Relaxed structures from a DFT study of interstitial O near the interface of amorphous Al2O3 on amorphous In3GaZn2O8

They can include metastable forms and reference structures, such as a clean host or a free molecule. Learned potentials proposed many of the starting structures, and made any amorphous part.

A periodic cell (Al104Ga20In60O317Zn40, charge -1, net moment 1 μB), relaxed in HSE06:
541
Lattice="11 11 0 -11 11 0 0 0 26.1985" pbc="T T T"
O 0.335 21.014 0.144
O -3.481 9.485 0.246
O 7.716 9.655 0.175
O 0.328 10.092 0.215
In -2.724 3.556 0.289
In -2.856 14.469 0.491
In 2.751 3.852 0.648
O -5.459 7.196 0.603
In 2.633 14.735 0.645
O 5.633 7.545 0.759
Zn -4.095 11.235 0.834
Zn -7.469 11.344 0.76
Zn 3.631 11.32 0.751
Ga -5.235 5.312 1.039
In 3.475 7.523 1.089
O 1.303 7.745 1.131
In -1.645 9.083 1.094
O -4.959 13.932 1.063
O 5.994 14.21 1.075
O -1.616 16.008 1.07
Ga -5.096 16.709 1.092
In 3.49 18.473 1.119
O 1.327 18.712 1.146
In -1.542 20.011 1.054
O -1.564 4.976 1.191
O 4.106 5.383 1.232
Zn 7.586 11.448 1.152
O 3.889 16.228 1.413
In 0.183 16.969 1.435
Zn -0.138 2.035 1.484
In 0.223 5.991 1.486
O 8.927 13.049 1.62
Zn 0.047 13.463 1.622
O -7.727 9.649 1.715
O -1.813 13.197 1.739
O 3.264 9.699 1.775
O 3.33 13.02 1.903
O -7.747 13.051 1.859
Zn -9.67 9.689 1.964
Zn 1.323 9.743 1.96
O 1.109 14.97 2.284
O 1.93 4.836 2.362
O -1.591 7.487 2.408
O 6.032 11.161 2.376
O -1.446 18.424 2.38
O -5.178 11.109 2.463
O 8.885 10.424 2.573
O -2.162 10.493 2.593
O -10.189 11.57 2.573
O 0.879 11.813 2.578
O 0.806 3.115 2.748
O -4.447 5.668 2.741
Zn -2.505 5.692 2.736
In 5.428 13.109 2.714
Zn -2.4 16.671 2.731
In -5.733 13.122 2.778
O -4.306 16.764 2.762
O 3.798 7.246 3.157
O -7.025 7.258 3.173
Zn 3.785 5.122 3.32
Ga -8.859 12.7 3.413
Zn 4.142 16.127 3.406
Zn -2.074 2.684 3.493
Ga -0.675 11.112 3.467
Ga 2.39 12.537 3.469
O 0.219 9.45 3.641
In 4.197 9.374 3.628
In -6.739 9.547 3.559
Ga 10.297 10.943 3.636
Zn -2.137 13.69 3.56
O 0.634 17.469 3.65
O 0.446 6.505 3.719
O 0.245 20.326 3.689
O -3.88 12.991 3.937
O 7.206 12.96 3.979
O -1.606 4.457 4.071
Ga -0.888 7.759 4.135
O 4.754 14.451 4.122
O -6.301 14.599 4.115
O -1.506 15.451 4.072
Ga -0.754 18.678 4.131
O 6.091 8.911 4.215
O -4.898 8.957 4.224
In -3.767 10.716 4.167
In 7.209 10.681 4.178
O -7.537 11.449 4.212
Zn 2.211 7.098 4.322
O 3.55 11.325 4.283
In 0.694 15.413 4.333
Zn 2.392 18.09 4.319
In 0.616 4.415 4.409
In -4.639 6.921 4.549
O -0.944 1.452 4.599
In 6.443 6.878 4.585
O -0.972 12.46 4.627
O 1.792 13.558 4.895
O 2.724 16.245 4.854
O 2.568 5.338 5.032
O -2.531 7.155 5.015
O -2.429 18.146 4.99
O 1.829 2.562 5.052
O -8.028 8.722 5.229
O 2.879 8.692 5.262
Zn 1.118 9.492 5.406
Zn 1.205 20.45 5.419
O 8.86 10.182 5.53
O -2.245 10.177 5.629
In -4.717 13.942 5.579
In 6.297 13.898 5.589
O -4.206 5.001 5.68
O -4.116 16.014 5.697
O -0.238 8.131 5.93
O -0.15 19.072 5.946
O -4.705 11.512 5.975
Zn 4.328 11.509 6.046
O 6.346 11.476 6.006
Zn -6.726 11.566 5.978
In -2.107 4.998 6.069
In -2.007 15.939 6.092
In 3.095 3.892 6.286
O -5.827 6.973 6.302
O 5.195 6.96 6.286
In 3.09 14.885 6.279
O 0.165 15.839 6.32
O 0.014 4.837 6.375
In -1.861 12.047 6.491
In 9.142 12.077 6.463
Zn 1.145 12.583 6.523
Zn 1.194 1.552 6.598
O -6.468 13.434 6.617
O 4.515 13.399 6.609
O -2.908 13.946 6.745
O -2.91 2.955 6.762
In -2.2 8.41 6.844
In -2.108 19.392 6.807
O -9.83 10.624 6.897
O 1.128 10.658 6.897
Zn 0.317 6.583 7.061
In 3.86 8.23 7.117
In -7.091 8.308 7.13
Zn 0.394 17.559 7.099
Zn -5.172 5.479 7.321
Zn -5.139 16.483 7.327
O -0.401 1.969 7.542
O -0.421 13.068 7.478
O -6.714 10.347 7.599
O 4.312 10.268 7.596
O -1.644 17.392 7.647
O -1.734 6.446 7.654
O 2.126 2.816 7.835
O 2.123 13.781 7.78
O 1.744 7.752 7.878
O 1.8 18.763 7.891
O 7.21 8.735 7.956
O -3.862 8.784 8.021
In 6.437 10.739 8.002
In -4.592 10.791 7.979
O 4.177 4.724 8.113
O 4.146 15.702 8.1
Ga 0.906 9.46 8.242
Ga 0.928 20.453 8.251
O 8.355 11.544 8.374
O -2.658 11.569 8.4
In -6.981 13.535 8.72
In 4.013 13.505 8.708
O -0.84 9.172 8.843
In -3.224 13.776 8.849
O -0.824 20.154 8.825
O -4.208 4.804 8.929
O -5.045 12.721 8.938
O 5.954 12.692 8.939
In 7.771 13.764 8.851
O -4.17 15.821 8.928
In 0.354 3.023 9.116
In 0.361 13.988 9.115
O 4.374 7.997 9.207
O -6.635 8.067 9.243
Zn -2.405 5.596 9.26
Zn -2.359 16.585 9.261
O -1.582 3.846 9.715
O -1.566 14.827 9.729
Zn 2.234 7.496 9.821
In 6.556 8.116 9.835
O 1.831 9.623 9.843
In 3.966 10.065 9.842
Zn 2.276 18.513 9.828
In -4.463 8.188 9.923
O -9.186 9.659 9.864
In -7.055 10.119 9.864
O 3.3 12.023 9.981
O -7.725 12.073 10.011
In 4.795 5.213 10.062
In 4.809 16.195 10.057
O 6.077 10.135 10.163
O -4.951 10.219 10.217
In -1.727 11.073 10.172
In 9.282 11.076 10.151
O -0.104 12.277 10.321
O -0.143 1.336 10.385
O 1.775 3.777 10.423
O -2.53 7.203 10.427
Ga -0.881 8.058 10.367
O 1.777 14.768 10.405
O -2.507 18.19 10.416
Ga -0.865 19.061 10.366
O 0.514 17.923 10.65
O 0.49 6.913 10.658
Zn 1.55 11.425 10.664
Zn -9.486 11.461 10.676
O 4.589 14.248 10.72
O -6.397 14.265 10.73
Zn -5.038 12.615 10.931
Zn 5.952 12.637 10.933
O -3.024 12.669 10.893
O 7.968 12.665 10.876
O 3.18 6.327 11.061
O -5.018 6.509 11.142
O 5.99 6.515 11.136
O 3.191 17.308 11.053
O -1.188 9.518 11.544
O -1.178 20.524 11.535
Ga -8.034 13.814 11.571
Ga 2.955 13.823 11.573
In -1.776 2.95 11.867
In 1.391 5.332 11.867
In -1.802 13.973 11.89
In 1.385 16.335 11.857
O -7.29 9.532 12.024
O 3.719 9.529 12.015
Zn -3.158 6.394 12.162
Zn -3.164 17.421 12.165
In -6.541 7.481 12.289
In 4.466 7.482 12.29
O -8.903 12.351 12.323
O 2.097 12.351 12.305
O -0.18 4.004 12.455
O -0.179 15.001 12.456
O -3.053 4.531 12.623
O -3.049 15.559 12.645
O 6.206 8.533 12.749
O -4.789 8.55 12.707
O -5.66 12.227 12.702
O 5.354 12.208 12.697
Zn -5.495 10.338 12.783
Zn 5.512 10.322 12.803
O 2.89 4.137 12.855
O 2.88 15.143 12.852
O -0.973 1.416 13.329
Ga -1.097 8.966 13.316
O -0.974 12.418 13.315
Ga -1.097 19.981 13.315
O -2.326 7.58 13.521
O -2.319 18.593 13.52
Ga 0.846 1.458 13.618
Ga 0.846 12.455 13.605
O 0.608 8.386 13.749
In -8.551 9.447 13.658
In 2.453 9.437 13.652
O 0.605 19.395 13.753
O 0.867 5.677 14.021
O 3.395 7.518 14.009
O 0.857 16.684 14.013
O 3.393 18.522 14.006
Al -0.054 4.219 14.178
Ga -5.1 13.038 14.219
Ga 5.907 13.024 14.217
Al -0.052 15.221 14.182
Al -3.486 4.202 14.298
O -5.326 14.882 14.272
O 5.673 14.868 14.256
Al -3.492 15.212 14.313
Zn 3.841 4.473 14.387
Zn 3.844 15.466 14.382
O -3.293 13.415 14.468
O 7.707 13.408 14.479
In -3.893 8.519 14.589
In 7.117 8.517 14.611
O -9.65 10.962 14.568
O 1.354 10.958 14.553
O -4.651 10.464 14.682
O 6.354 10.464 14.692
O 0.937 2.892 14.761
O -1.584 9.941 14.83
O 9.41 9.94 14.84
O 0.94 13.888 14.752
Al 0.735 7.094 14.96
Al 0.729 18.098 14.958
O -1.561 4.485 15.069
O -1.551 15.478 15.101
In -1.849 12.087 15.214
In 9.153 12.089 15.225
O -3.731 5.687 15.365
O -3.723 16.69 15.386
O -7.94 9.379 15.721
O 3.06 9.378 15.718
Al -7.372 7.628 15.848
O 4.042 5.77 15.916
O -0.806 7.26 15.867
Al 3.63 7.629 15.853
O -5.386 7.677 15.94
O -5.749 12.575 15.944
O 5.253 12.572 15.941
O 4.042 16.768 15.908
O -0.807 18.26 15.878
Al -2.043 5.977 15.957
O 5.615 7.674 15.955
Al -2.039 16.976 15.984
O 1.914 6.884 16.22
O 1.912 17.88 16.215
O 3.009 3.533 16.297
Al -1.242 8.968 16.306
Al -9.173 10.532 16.264
Al 1.823 10.528 16.255
Al -4.845 11.069 16.301
Al 6.155 11.068 16.309
O 3.01 14.532 16.285
Al -1.243 19.968 16.318
Al -5.242 5.855 16.398
Al 5.756 5.852 16.41
Al 1.225 2.654 16.526
Al 1.221 13.649 16.519
O -2.931 8.475 16.612
O 8.068 8.471 16.633
O -0.613 2.077 16.704
Al 2.369 5.199 16.703
O -0.616 13.073 16.691
Al 2.368 16.194 16.696
O -3.164 11.414 16.788
O 7.837 11.412 16.796
O 0.285 9.729 16.924
O -8.941 12.15 16.879
O 2.052 12.144 16.87
O 0.288 20.73 16.924
O 0.643 4.337 17.036
Al -6.462 13.873 16.966
Al 4.541 13.877 16.952
O 0.642 15.333 17.025
O -5.273 15.187 17.241
O 5.73 15.19 17.234
Al -1.22 3.611 17.383
O -5.505 9.849 17.388
O 5.496 9.848 17.398
Al -1.228 14.606 17.368
O -2.112 5.19 17.543
Al -4.47 8.278 17.481
Al 6.524 8.271 17.498
O -2.116 16.189 17.571
O -2.961 13.912 17.82
O 8.041 13.914 17.823
O -7.161 7.755 17.851
O 3.846 7.758 17.866
O -4.386 6.419 17.961
O -4.397 17.412 17.98
Al -3.735 4.484 18.114
Al -3.746 15.474 18.132
O -8.415 10.268 18.205
O 2.588 10.269 18.204
Al -6.925 9.409 18.321
Al 4.077 9.413 18.334
Al -3.083 12.256 18.335
Al 7.913 12.26 18.337
O 4.191 13.043 18.441
O 2.528 16.315 18.448
O 2.536 5.319 18.453
O -6.804 13.051 18.464
Al 0.831 9.641 18.66
Al -8.467 12.15 18.707
Al 2.528 12.144 18.699
Al 0.828 20.639 18.657
O 1.422 2.601 18.781
O 1.423 13.597 18.771
Al 2.693 6.978 18.948
Al 2.683 17.978 18.933
Al 1.093 4.396 19.088
O 1.317 8.022 19.143
O 6.46 11.638 19.144
O -4.538 11.652 19.144
Al 1.078 15.391 19.074
O 1.307 19.02 19.148
O -0.802 3.524 19.181
O -4.192 8.565 19.229
O -0.798 14.521 19.168
O -0.864 20.116 19.238
O 6.788 8.553 19.251
O -0.851 9.124 19.261
O -1.668 11.915 19.345
O 9.322 11.917 19.354
O 0.022 16.784 19.438
Al -0.119 1.88 19.521
O 0.031 5.782 19.455
O -10.219 11.235 19.528
O 0.796 11.237 19.536
Al -0.115 12.879 19.52
Al -3.795 6.841 19.687
Al -3.813 17.823 19.707
O -3.507 4.787 19.867
Al -0.341 7.472 19.906
Al 5.061 12.581 19.942
O -3.523 15.777 19.888
Al -1.587 16.07 19.933
Al -0.358 18.466 19.895
Al -1.574 5.074 19.96
O -2.084 6.846 20.033
Al -5.931 12.591 19.975
O -2.098 17.843 20.024
O -6.494 9.389 20.11
O 4.507 9.406 20.127
Al -1.527 10.389 20.245
Al 9.465 10.379 20.227
Al -4.643 10.027 20.261
Al 6.356 10.028 20.271
O -7.685 11.924 20.397
O 3.336 11.923 20.39
O 3.414 6.808 20.546
O 3.403 17.808 20.528
O 1.834 4.339 20.902
O -5.091 6.431 20.852
O 5.917 6.425 20.907
O 5.9 13.892 20.916
O 1.798 15.334 20.898
O 7.958 10.234 21.036
O -3.045 10.252 21.028
O -5.104 13.869 21.006
O 0.445 1.926 21.252
Al -6.2 7.802 21.269
Al 4.797 7.807 21.283
O -5.463 11.396 21.344
O 0.447 12.932 21.251
Al 6.111 15.689 21.31
Al -7.227 10.519 21.44
Al -10.042 11.208 21.432
Al 0.962 11.219 21.446
O 5.566 11.425 21.363
Al -4.885 15.673 21.384
O -8.929 9.824 21.506
O 2.078 9.839 21.532
Al 3.776 10.532 21.461
O -1.18 4.653 21.637
O 0.159 7.467 21.607
O -1.203 15.669 21.615
Al 2.916 16.517 21.616
O 0.13 18.451 21.608
Al 2.923 5.532 21.656
O -0.59 10.45 21.708
O -0.585 21.412 21.681
O -4.853 8.822 21.913
O 6.131 8.841 21.931
Al 1.356 3.124 22.087
Al 1.34 14.126 22.104
O 4.348 4.628 22.246
Al 6.48 12.765 22.24
O 4.339 15.597 22.167
Al -4.486 12.664 22.325
Al 1.686 8.181 22.398
Al 1.695 19.159 22.361
Al 0.086 5.793 22.53
Al 0.074 16.771 22.499
O -7.397 8.242 22.577
O 3.616 8.254 22.6
Al -3.47 9.607 22.612
Al 7.535 9.573 22.613
O -2.841 13.334 22.697
O 8.15 13.287 22.682
O -3.842 4.862 22.82
O 1.86 6.326 22.812
O 1.851 17.305 22.781
O -3.869 15.901 22.93
Al -2.206 4.086 22.969
O -8.245 13.442 22.999
O 2.738 13.47 23.029
Al -2.196 15.184 23.011
O -7.06 10.911 23.245
O 3.958 10.95 23.25
O 0.625 4.059 23.342
O 0.572 15.065 23.339
O -2.037 8.978 23.429
Al -0.558 10.056 23.406
O -9.988 11.422 23.373
O 1.021 11.449 23.391
O -2.037 19.864 23.372
Al -0.576 20.942 23.351
O -4.061 11.067 23.489
O 7.038 11.078 23.542
Al -6.848 14.403 23.513
Al 4.139 14.449 23.508
O 5.565 13.402 23.64
O -1.196 6.006 23.723
O -5.43 13.362 23.686
O -1.266 16.891 23.726
Al -8.365 11.876 23.846
O 0.739 19.805 23.827
O 0.715 8.846 23.855
Al 2.641 11.893 23.876
O -6.026 6.373 24.078
Al -4.437 5.801 24.227
Al -6.9 7.833 24.202
Al 4.13 7.942 24.242
Al 8.394 12.307 24.177
O 4.958 6.447 24.258
Al -5.635 10.729 24.283
Al 5.387 10.86 24.314
Al -2.371 12.634 24.271
Al -1.778 7.47 24.377
Al -4.462 16.841 24.354
Al -1.798 18.394 24.387
O 9.787 11.246 24.457
O -1.154 11.373 24.538
O -1.673 3.506 24.594
O -1.681 14.393 24.623
O -3.481 7.204 24.773
O -5.671 9.045 24.763
O 5.38 9.163 24.76
O -3.492 18.267 24.849
Al 0.067 3.764 24.971
Al 0.054 14.849 24.997
Al 0.49 0.519 25.252
O -6.952 14.336 25.286
O 4.043 14.433 25.282
O 2.783 18.984 25.339
O 2.786 8.12 25.354
Al 0.518 11.614 25.371
O -8.7 11.612 25.508
O 2.32 11.623 25.544
O -4.294 4.77 25.641
Al 0.964 8.455 25.628
O -3.541 12.745 25.585
O 7.433 12.815 25.566
Al -5.367 13.382 25.585
Al 5.656 13.5 25.584
Al 1.003 19.372 25.597
O 5.075 11.8 25.746
O -0.738 18.716 25.741
O 0.256 2.183 25.8
O -0.798 7.836 25.785
Al -4.496 8.235 25.805
Al 6.586 8.455 25.836
O -5.862 11.633 25.79
O -4.256 15.89 25.824
O 0.422 13.326 25.866
O 1.023 4.774 26.035
O 1.071 15.918 25.966
